Simulation summary

atomistic model 2 of SiO2 on the (001) surface of silicon, O vacancy (charge 0; 0.9 Å into the Si from the interface; nearest its centre are Si at 1.3 Å, Si at 1.4 Å and O at 2.1 Å) in a stack by PBEsol on HSE06 geometries (remark: atoms' shifts narrowly missed their lab check; one small model of the interface) → initial-state shift in the 2p binding energy of one silicon atom caused by the defect centered 3.8 Å away -0.02 eV, initial-state shift in the 1s binding energy of one oxygen atom caused by the defect centered 4.0 Å away 0.00 eV, initial-state shift in the 2p binding energy of one silicon atom caused by the defect centered 4.1 Å away 0.00 eV, initial-state shift in the 1s binding energy of one oxygen atom caused by the defect centered 4.2 Å away 0.00 eV, initial-state shift in the 1s binding energy of one oxygen atom caused by the defect centered 4.3 Å away 0.03 eV
HfO2 on SiO2/Si(001), Si dangling bond (backed by two Si and one O) with added F (charge 0; 0.2 Å into the Si from the Si/SiO2 interface at the channel's upper face; nearest its centre are F at 0.8 Å, Si at 0.8 Å and O at 2.1 Å) in a stack by PBEsol on HSE06 geometries (remark: atoms' shifts narrowly missed their lab check; one small model of the interface) → initial-state shift in the 2p binding energy of one silicon atom caused by the defect centered 3.9 Å away -0.03 eV, initial-state shift in the 1s binding energy of one oxygen atom caused by the defect centered 3.9 Å away -0.04 eV, defect-induced Si 2p core-level binding energy shift (initial-state approximation, mean of 2 atoms at 4.3 Å from the defect centre) 0.03 eV, initial-state shift in the 2p binding energy of one silicon atom caused by the defect centered 4.4 Å away -0.02 eV
SiO2 on the polar faces of 4H-SiC, interstitial H (charge -1; 1.7 Å into the amorphous SiO2 from the interface at the C face (000-1) of 4H-SiC; nearest its centre are H at 0.0 Å, Si at 1.5 Å and H at 2.3 Å) in a stack by PBEsol on HSE06 geometries (remark: atoms' shifts narrowly missed their lab check; one small model of the interface; atoms move off their sites) → initial-state shift in the 2p binding energy of one silicon atom caused by the defect centered 1.5 Å away -1.33 eV, initial-state shift in the 1s binding energy of one oxygen atom caused by the defect centered 2.3 Å away -1.51 eV, initial-state shift in the 1s binding energy of one oxygen atom caused by the defect centered 2.4 Å away -0.94 eV, defect-induced ΔE_B(O 1s) (initial state, one atom 2.5 Å from the defect center, lower of 2 distinct values there) -0.38 eV, defect-induced O 1s core-level binding energy shift (initial-state approximation, single atom at 2.5 Å from the defect centre, higher-valued of 2 groups there) -0.31 eV, initial-state shift in the 2p binding energy of one silicon atom caused by the defect centered 2.6 Å away -0.81 eV
HfO2 on Si(001), Si dangling bond (backed by two Si and one O) (charge 0; spin moment 1 μB; 0.6 Å into the Si from the interface; nearest its centre are Si at 0.0 Å, O at 1.6 Å and Si at 2.3 Å) in a stack by PBEsol on HSE06 geometries (remark: atoms' shifts narrowly missed their lab check; one small model of the interface) → initial-state shift in the 2p binding energy of one silicon atom caused by the defect centered 0.0 Å away 0.14 eV, initial-state shift in the 1s binding energy of one oxygen atom caused by the defect centered 1.6 Å away 0.06 eV, defect-induced Si 2p core-level binding energy shift (initial-state approximation, mean of 2 atoms at 2.3 Å from the defect centre) 0.08 eV, initial-state shift in the 2p binding energy of one silicon atom caused by the defect centered 3.2 Å away 0.00 eV, initial-state shift in the 1s binding energy of one oxygen atom caused by the defect centered 3.4 Å away 0.00 eV, defect-induced Si 2p core-level binding energy shift (initial-state approximation, mean of 2 atoms at 3.7 Å from the defect centre) 0.03 eV